DFT results

When the S(N)–Mg(Al) center in aluminum nitride (charge +1, spin 1/2, about Cs symmetry, nucleus: S with 3 Al at 2.19 to 2.22 Å and 1 Mg at 2.35 Å, part of the defect, 3.16 Å from the atom with the most spin) is calculated with r2SCAN on HSE06 geometries (remark: the isotropic part lacks core polarization), the isotropic ³³S hyperfine constant is 9.10 MHz and the anisotropic ³³S hyperfine parameter b (A∥ = a + 2b) is 6.04 MHz.